DFT results

| Compound | System | Method | Remark | Log10 of the equilibrium fractional coverage by the intact molecule, ignoring reactions (250 °C) |
|---|---|---|---|---|
| methylated amorphous SiO2 (a model of SiOCH), with 2.8 Si-CH3 and 1.4 OH per nm², carrying the product of O-H* + Ru(PhEt)(Et-chd) → O-Ru(PhEt)(Et-chd·H)* | H2 adsorbed, 1.45 nm² cell, gas at 10 Pa | transition-state theory on HSE06-D3(BJ)//r²SCAN+rVV10 | not checked against measurements; one patch of a glass that a learned potential made; the slab may have a lower form | -6.7 |